zinc-blende CdSe in F-43m, (110) surface, 4.3 Å film | BLYP+D3(BJ) | ionization potential 5.42 eV; vs experiment: CdSe (wurtzite, P63mc): ionisation energy = 6.62 eV ((110) face, photothreshold)